Computed values

V8Mo4Cr (space group C2/m), (100) surface, 8.5 Å film; PBEsol; density of states within about 0.2 eV of the Fermi energy 1.051 states/eV per atom